Simulation summary

With DFT (r2SCAN), we obtain for interstitial hydrogen in amorphous indium silicon zinc oxide (In:Si:Zn = 3:1:2) (total charge -1, r(H–In) = 1.72 Å, r(H–Zn) = 1.76 Å, r(H···O) = 2.56 Å to the nearest O) (remark: a learned potential made the glass; this method's wavenumbers just missed their lab check) a maximum harmonic vibrational wavenumber of H of 1882 cm^-1 and a QB(H) of -0.37 e.